(0 1 0)-oriented orthorhombic AgSrBa2 surface in Pnma, 16.6 Å film by BLYP -> work function 0.26 eV
SrAgIn2Sn in I4mm, (100) surface, 4.6 Å film by DFT-HSE06 -> work function 3.88 eV
(10-10)-oriented hexagonal SnCoTi surface in P63/mmc, 11.4 Å film by DFT-r2SCAN -> work function 4.86 eV
CaOBr, Se_Br in a sheet, 1 in 8 by DFT-PBEsol (remark: doubtful) -> work function 6.74 eV
(1 1 0)-oriented tetragonal CuRh3Sc4 surface in P4/mmm, 6.7 Å film by DFT-PBEsol -> work function 3.97 eV
Ag4CuAl3 in P2/m, (110) surface, 4.9 Å film by DFT (LDA) -> work function 4.59 eV
ReMoTiS6, neutral V_S (next to 2 Mo and 1 Ti) in a sheet, 27-atom cell by DFT-PBEsol (remark: doubtful) -> work function 5.46 eV
Pt2Fe3, (001) surface slab, about 9 Å thick ({100} on the underlying cubic axes), with Co for the outermost Fe by vdW-DF-cx+SOC -> work function 4.89 eV
(1 1 0)-oriented tetragonal Ni2PtRu surface in P4/mmm, 5.6 Å film by DFT-PBEsol -> work function 5.21 eV
(11-20)-oriented rhombohedral Pd3Co5 surface in R3m, 6.5 Å film by r2SCAN+rVV10 -> work function 4.55 eV
(1 0 0)-oriented monoclinic Zn4PdPt surface in C2/m, 16.2 Å film by HISS (remark: doubtful) -> work function 3.88 eV
Co4Pd in R-3m, (10-11) surface, 4.4 Å film by DFT-HSE06 (remark: doubtful: the cells may be in different spin or electronic states, so their differences needn't come from the stated change) -> work function 4.20 eV
Au2AgIn in I-4m2, (100) surface, 6.1 Å film by DFT-r2SCAN -> work function 4.47 eV
CuSr, (11-20) surface slab, about 8 Å thick by DFT (LDA) -> work function 3.06 eV
(1 0 0)-oriented monoclinic ZnPtZr4 surface in C2/m, 21.7 Å film by DFT-r2SCAN -> work function 4.16 eV
(11-20)-oriented rhombohedral ZrSc2N2 surface in R-3m, 11.2 Å film by DFT-PBEsol -> work function 3.07 eV
(0 0 1)-oriented tetragonal IrCa4 surface in I41/amd, 6.1 Å film by vdW-DF3-opt2 -> work function 3.10 eV
(1 0 0)-oriented tetragonal SnNi6Te2 surface in I4mm, 5.6 Å film by r2SCAN+SOC -> work function 4.57 eV
(0 0 1)-oriented tetragonal SnTa2 surface in I4/mmm, 9.0 Å film by DFT-HSE06 -> work function 4.00 eV
LaVO3 in Pnma, (100) surface, 8.2 Å film by DFT-PBEsol (remark: not the ground state) -> work function 3.29 eV
(0001)-oriented Ni3Sn-type Pt3U surface, 9.9 Å film by DFT-r2SCAN (remark: doubtful) -> work function 4.51 eV
(11-20)-oriented rhombohedral Y4LaSe5 surface in R-3m, 8.1 Å film by DFT-r2SCAN -> work function 2.74 eV
(0 1 0)-oriented orthorhombic Ti3Ta2C5 surface in Immm, 8.7 Å film by r2SCAN+D3(BJ)-ATM -> work function 3.85 eV
NiSn4 in P4/nbm, (100) surface, 9.4 Å film by HSE03 -> work function 4.35 eV